Calculated properties

* TiCoGe (P63/mmc): r²SCAN (remark: without LO-TO splitting) highest Γ-point phonon frequency 354 cm^-1
* TiZr₂Ru₄Ge₂Si₂ (Immm, No. 71): PET-OMAD-S (machine-learned potential) (remark: without LO-TO splitting) highest Γ-point phonon frequency 439 cm^-1
* Y₃NiCd₂ (P3̄m1, No. 164): MACE-MPA-0 (machine-learned potential) (remark: without LO-TO splitting) highest Γ-point phonon frequency 147 cm^-1
* CsRbMg₂Bi₂ (P4mm, No. 99): GGA-PBEsol (remark: without LO-TO splitting) highest Γ-point phonon frequency 239 cm^-1
* Cd₃Hg₂ZnSe₆ (P3m1, No. 156): MACE-MPA-0 (machine-learned potential) (remark: without LO-TO splitting) highest Γ-point phonon frequency 197 cm^-1
* aluminum niobate (AlNbO₄) (P2₁2₁2, No. 18), under biaxial strain of +1% in the (100) plane, other dimensions fixed: GGA-PBEsol (remark: without LO-TO splitting) highest Γ-point phonon frequency 804 cm^-1
* MnIr4CuGa2 (P4/mmm): PET-OMat-S (machine-learned potential) (remark: not the ground state; without LO-TO splitting) highest Γ-point phonon frequency 267 cm^-1
* Ga₂Hf₂O₇ (C2/m, No. 12): MACE-MPA-0 (machine-learned potential) (remark: without LO-TO splitting) highest Γ-point phonon frequency 764 cm^-1
* MnPd₂Ga (I4/mmm, No. 139): GGA-PBEsol (remark: without LO-TO splitting) highest Γ-point phonon frequency 229 cm^-1
* La2AuAgSi2 (P-6m2): SevenNet-0 (machine-learned potential) (remark: without LO-TO splitting) highest Γ-point phonon frequency 257 cm^-1
* Ba₈Te₃SeH₈ (C2/m, No. 12): PET-OMat-S (machine-learned potential) (remark: without LO-TO splitting) highest Γ-point phonon frequency 847 cm^-1
* Cs₂NaVClF₅ (I4mm, No. 107): PET-OMat-S+D3(BJ) (machine-learned potential) (remark: without LO-TO splitting) highest Γ-point phonon frequency 472 cm^-1